## uncovered (110) face of tungsten, surface W atom (bonded to 10 W, and to Ru of the adsorbate; level with the adsorbate-free surface's top heavy atom; one of 2 alike) beside intact adsorbed RuCp2, 0.88 nm⁻² coverage
r²SCAN on r²SCAN+rVV10 geometries results
remark: partly dissociated, with a bond stretched by over 18%
ground-state partial charge on W from Bader analysis: 0.12 e
final-state partial charge on W from Bader analysis, including the charge of the core hole: -0.49 e
range of initial-state W 4f7/2 core-level shifts among like atoms (max − min): 0.15 eV